Calculated properties

compound & case & functional & remark & energy of the +1/0 transition level relative to the valence-band edge of Si$_{0.75}$Ge$_{0.25}$ [eV] \\
\hline
ordinary Si-Si bond with 2 additional hydrogen atoms close to the interface between SiO$_{2}$ and Si$_{0.75}$Ge$_{0.25}$(001) coherently strained to Si & 1.6 Å into the Si0.75Ge0.25 from interface 1 & TASK & one site in one model; one charge is only metastable; the defect moves or rebonds away from this site; includes a wider rearrangement of the stack; its depth differs with its charge; the same calculation in HSE06 missed its lab check & -0.89 \\